formula & system & theory & remark & E_seg(Lu) vs. slab center, negative means segregation is favored [eV per Lu] \\
\hline
a free-standing (001) film of 6 cation layers cut from monoclinic (P21/c) Hf0.5Zr0.5O2 & Hf and Zr in alternate planes, 2×1 cell, bare, doped with 2 Lu for Hf and 1 O vacancy per 53 Å² cell, dopants in the second cation layer at the face with the lower vacuum level before doping & one-shot HSE06 on r2SCAN+rVV10 orbitals and geometries & the same calculation in r2SCAN+rVV10 missed its lab check & -0.165 \\